First-principles data

According to r2SCAN, an O atom (bonded to 4 In; 3.86 Å from the defect) at an O vacancy holding one H (charge -1; as H on metal; the missing O was bonded to 3 In; nearest metals In at 2.1 Å, In at 2.4 Å, In at 2.5 Å, In at 3.2 Å and In at 3.6 Å) in amorphous In2O3 (remark: not checked against measurements; a learned potential made the glass; it may ionize in a larger cell; metals trap two of the electrons, and in HSE06 such forms are almost never as stable as charge +1; includes a lasting rearrangement of the glass; without the cell's charged background, about 0.2 eV higher per unit of positive charge; with the core hole its sign may differ) has an initial-state chemical shift of the O 1s binding energy from its mean in the defect-free film of -0.16 eV and an initial-state chemical shift of the O 1s XPS binding energy from the same atom's defect-free value of -0.20 eV.
According to r2SCAN, an O atom (bonded to 3 In; 2.88 Å from the defect) at interstitial H (charge -1; as H on metal; nearest metals Zn at 1.7 Å, In at 1.9 Å, Zn at 3.2 Å, Ga at 3.3 Å and Ga at 3.3 Å) in amorphous InGaZnO_x (In/Ga/Zn molar ratio 1/1/2) (remark: not checked against measurements; a learned potential made the glass; usually not the lowest form at this charge; without the cell's charged background, about 0.2 eV higher per unit of positive charge; with the core hole its sign may differ) has an initial-state chemical shift of the O 1s binding energy from its mean in the defect-free film of -0.40 eV and an initial-state chemical shift of the O 1s XPS binding energy from the same atom's defect-free value of -0.30 eV.